{"formula": "clean TiN(100)", "case": "reaction C2F3O2* → C2F3O* + O* at a full inhibitor layer of CF3COOH (bound by CF3COOH → C2O2F3* + ½ H2; 5.6 per nm²), 1.78 nm² supercell", "xc": "r2SCAN+rVV10", "C–O separation at the saddle point for the bond that breaks [angstrom]": 2.03, "TS imaginary frequency (lower bound) [1/cm]": 185}